Simulation summary

Calculations on a (210) slab of CdBe4Te5 [I-4, #82] with r2SCAN+rVV10 yield a VBM depth below vacuum of 5.5 eV.
Calculations on a (100) slab of Cs3Zn3As2P [Cmcm, #63] with DFT-r2SCAN yield a VBM depth below vacuum of 3.3 eV.
With DFT-r2SCAN, we obtain for the (10-14) surface of Tl8Ge5O14 [R-3c] a VBM depth below vacuum of 5.5 eV.
With DFT-r2SCAN, we obtain for a (001) slab of CaCu2TiO4 [P2/c, #13] a VBM depth below vacuum of 4.4 eV.
Calculations on a (110) slab of SnP2N4 [Pna21, #33] with r2SCAN+rVV10 yield a VBM depth below vacuum of 5.2 eV.
Calculations on the (011) surface of CsTaTeO6 [Imma] with DFT-r2SCAN yield a VBM depth below vacuum of 4.6 eV.
Calculations on a (100) slab of SnSiO4 [I41/amd, #141] with DFT-r2SCAN yield a VBM depth below vacuum of 8.0 eV.
With DFT-PBEsol, we obtain for a (10-1) slab of Ca2(C2)(CN2) [C2/m, #12] a VBM depth below vacuum of 5.1 eV.
Calculations on the (110) surface of AgInTe2 [I-42d] with DFT-r2SCAN yield a VBM depth below vacuum of 5.4 eV.
With DFT-r2SCAN, we obtain for a (001) slab of Hf2TiO6 [P212121, #19] a VBM depth below vacuum of 7.0 eV.
Calculations on a (210) slab of TiOI2 [Cmc21, #36] with DFT-r2SCAN yield a VBM depth below vacuum of 7.0 eV.
Calculations on the (0001) surface of Ca2Sc2O5 [R-3m] with r2SCAN+rVV10 yield a VBM depth below vacuum of 7.5 eV.